Simulation summary

Formula, Symmetry, Case, Method, Remark, a_iso(¹¹⁹Sn) [MHz], A_dip(¹¹⁹Sn) (A∥ = A_iso + 2A_dip) [MHz]
rutile SnO2, P42/mnm, "Ca on Sn's site, charge 0, spin 1, about C2v symmetry, nucleus: Sn with 6 O at 1.96 to 2.14 Å, 2.14 Å from the atom with the most spin, mean of 2 alike", PBEsol on HSE06 geometries, the isotropic part lacks core polarization, 84.2, 2.00